DFT results

Crystal & Space group & Method & Energy of formation [eV/atom] & measured \\
\hline
monoclinic KSn$_{2}$Sb$_{2}$ (potassium tin antimonide) & C2/m, No. 12 & r2SCAN+rVV10 & -0.26 & - \\
Hg(HF)F2·H2O & C2/m & r2SCAN+rVV10 & -1.43 & - \\
As2Te3 & P21/c & HSE06+D3 & 0.03 & As2Te3 (C2/m): formation enthalpy -38 kJ/mol, or -0.0788 eV/atom \\
tetragonal ordered Rh$_{2}$Hg$_{0.5}$Zn$_{0.5}$Te & P4mm, No. 99 & DFT (r2SCAN) & -0.24 & - \\
monoclinic CrNb$_{4}$V$_{2}$SiO$_{20}$ & Pm, No. 6 & r2SCAN+rVV10 & -2.65 & - \\
InSbO4 & P2/c & DFT (r2SCAN) & -1.71 & - \\
monoclinic ordered K$_{0.5}$Li$_{0.5}$CuSi$_{2}$O$_{5}$F & C2/m, No. 12 & r2SCAN+U & -2.64 & - \\
orthorhombic NaSbN$_{2}$ & Pna2$_{1}$, No. 33 & r2SCAN+rVV10 & 0.03 & - \\